DFT results

- Cu native-oxide surrogate, Cu2O(100) with 5.6 bridging OH per square nanometer, reaction O-H* + Ru(PhEt)(Et-chd) → O-Ru(PhEt)(Et-chd·H)* (Ru(PhEt)(Et-chd) = (1-ethyl-1,4-cyclohexadiene)(ethylbenzene)ruthenium), surface cell area 1.43 nm²: optB88-vdW//r2SCAN+rVV10 (remark: r2SCAN+rVV10 missed its lab check on barriers; a lower path may exist) transition-state level, with the zero of energy at the separated reactants 0.35 eV
- bare copper(111), reaction [C5H7O2]* + Zr(NMe2)4 → NMe2* + [C5H7O2]Zr(NMe2)3* (Zr(NMe2)4 = tetrakis(dimethylamido)zirconium) at a full inhibitor layer of acetylacetone (enol) (bound by Hacac → C5H7O2* + ½ H2; 2.7 per nm²), less one molecule per cell,, surface cell area 1.48 nm²: optB88-vdW//r2SCAN+rVV10 (remark: not checked against measurements; from a constrained structure, not a true saddle) transition-state level, with the zero of energy at the separated reactants -1.59 eV
- amorphous SiO2 with 4.1 OH per nm², reaction O-H* + MoF6 → O-MoF5* + HF at a full inhibitor layer of trimethoxy(propyl)silane (bound by Si(nPr)(OMe)3 + H* → SiC5H13O2* + CH4O; 2.8 per nm²), less one molecule per cell,, 1.45 nm² cell: HSE06-D3(BJ)//r2SCAN+rVV10 (remark: not checked against measurements; one patch of a glass that a learned potential made; the slab has a lower form) transition-state level, with the zero of energy at the separated reactants 0.60 eV, reaction barrier from the adsorbed state 1.14 eV, E(adsorbed products) − E(separated reactants) -0.06 eV, E(separated products) − E(separated reactants) -0.24 eV
- a-InGaZnO4 (6.9 OH/nm²), reaction O-H* + Ru(EtCp)2 → O-Ru(EtCp)* + EtCpH (Ru(EtCp)2 = bis(ethylcyclopentadienyl)ruthenium), surface cell area 1.16 nm²: r2SCAN+rVV10 (remark: this method missed its lab check on barriers; one patch of a glass that a learned potential made; the slab has a lower form) transition-state level, with the zero of energy at the separated reactants 0.62 eV